Sn₂Al₃CuSc₃ (space group No. 189); DFT (r2SCAN); CIE L*: 78; a*: 2; CIE 1976 b* coordinate: 4; C* (CIELAB color): 4
YTa4C4 (space group I4/m); DFT (r2SCAN); CIE L*: 77; a*: 0.00; CIE 1976 b* coordinate: 0.00; C* (CIELAB color): 0.00
NbVWMo2 (space group P21/m); DFT (r2SCAN); CIE L*: 81; a*: 0.00; CIE 1976 b* coordinate: 1; C* (CIELAB color): 1
GaIr₃Sc₄ (space group No. 123); DFT (r2SCAN); CIE L*: 73; a*: 8; CIE 1976 b* coordinate: 15; C* (CIELAB color): 17
RhNb (space group No. 10); DFT (r2SCAN); CIE L*: 82; a*: 1; CIE 1976 b* coordinate: 2; C* (CIELAB color): 2
Ag₅Mg₇Y (space group No. 44); DFT (r2SCAN); CIE L*: 86; a*: 2; CIE 1976 b* coordinate: 10; C* (CIELAB color): 10
RuRhAlSi (space group F-43m); DFT (r2SCAN); CIE L*: 71; a*: 2; CIE 1976 b* coordinate: 0.00; C* (CIELAB color): 2
GaZnCuPt (space group No. 216); DFT (r2SCAN); CIE L*: 78; a*: 33; CIE 1976 b* coordinate: 15; C* (CIELAB color): 36
ZnPd₆Sc₅ (space group No. 71); DFT (r2SCAN); CIE L*: 70; a*: 7; CIE 1976 b* coordinate: 15; C* (CIELAB color): 16
Ti2RuCu (space group P4/mmm); DFT (r2SCAN); CIE L*: 77; a*: -2; CIE 1976 b* coordinate: 3; C* (CIELAB color): 3
ScHf3 (space group P63/mmc); DFT (r2SCAN); CIE L*: 79; a*: -6; CIE 1976 b* coordinate: 0.00; C* (CIELAB color): 6
Pt₂Rh₃Ca₈ (space group No. 65); DFT (r2SCAN); CIE L*: 78; a*: 0.00; CIE 1976 b* coordinate: 10; C* (CIELAB color): 10
Pd₂GeSi (space group No. 26); DFT (r2SCAN); CIE L*: 77; a*: 0.00; CIE 1976 b* coordinate: -2; C* (CIELAB color): 2
Al₇CuBa₂ (space group No. 115); DFT (r2SCAN); CIE L*: 81; a*: 1; CIE 1976 b* coordinate: -1; C* (CIELAB color): 2
Sn₂Rh₉Ta (space group No. 123); DFT (r2SCAN); CIE L*: 83; a*: 0.00; CIE 1976 b* coordinate: 0.00; C* (CIELAB color): 0.00
HfScN₂ (space group No. 123); DFT (r2SCAN); CIE L*: 90; a*: -10; CIE 1976 b* coordinate: 96; C* (CIELAB color): 96
Rh₅Ni₄ (space group No. 139); DFT (r2SCAN); CIE L*: 89; a*: 0.00; CIE 1976 b* coordinate: 2; C* (CIELAB color): 2
Pd₂Ba₃As₃ (space group No. 63); r2SCAN+rVV10; CIE L*: 67; a*: 1; CIE 1976 b* coordinate: 0.00; C* (CIELAB color): 1
ZnNiCaSi₂ (space group No. 119); DFT (r2SCAN); CIE L*: 69; a*: -2; CIE 1976 b* coordinate: -6; C* (CIELAB color): 6
CuNi₃Ca₃ (space group No. 63); DFT (r2SCAN); CIE L*: 77; a*: 0.00; CIE 1976 b* coordinate: 1; C* (CIELAB color): 1
PdNb₄ (space group No. 12); DFT (r2SCAN); CIE L*: 85; a*: 1; CIE 1976 b* coordinate: 4; C* (CIELAB color): 4
InMg₅Sr₆ (space group No. 65); DFT (r2SCAN); CIE L*: 83; a*: -3; CIE 1976 b* coordinate: 4; C* (CIELAB color): 5
ReYBa₂O₆ (space group No. 225); DFT (r2SCAN); CIE L*: 43; a*: -1; CIE 1976 b* coordinate: -6; C* (CIELAB color): 6
In₂Ag₃Ba₂ (space group No. 63); DFT (r2SCAN); CIE L*: 79; a*: -1; CIE 1976 b* coordinate: -1; C* (CIELAB color): 1
La₅TlTe₄ (space group No. 87); r2SCAN+rVV10; CIE L*: 63; a*: 4; CIE 1976 b* coordinate: 17; C* (CIELAB color): 17
Rh₂HfMg (space group No. 123); DFT (r2SCAN); CIE L*: 76; a*: 3; CIE 1976 b* coordinate: 12; C* (CIELAB color): 12
In₂Pt₄La₃Ge₂ (space group No. 164); DFT (r2SCAN); CIE L*: 77; a*: 0.00; CIE 1976 b* coordinate: 10; C* (CIELAB color): 10
LaIrGa (space group P63/mmc); DFT (r2SCAN); CIE L*: 77; a*: -3; CIE 1976 b* coordinate: -1; C* (CIELAB color): 3
Co₂ZrB₂ (space group No. 139); DFT (r2SCAN); CIE L*: 80; a*: 0.00; CIE 1976 b* coordinate: 10; C* (CIELAB color): 10
CuSc₂ (space group No. 63); DFT (r2SCAN); CIE L*: 76; a*: -3; CIE 1976 b* coordinate: 7; C* (CIELAB color): 7
CoTa₄Ge (space group No. 124); DFT (r2SCAN); CIE L*: 77; a*: 0.00; CIE 1976 b* coordinate: 0.00; C* (CIELAB color): 0.00
NbIr3Al2 (space group P4/mmm); DFT (r2SCAN); CIE L*: 76; a*: -4; CIE 1976 b* coordinate: 2; C* (CIELAB color): 4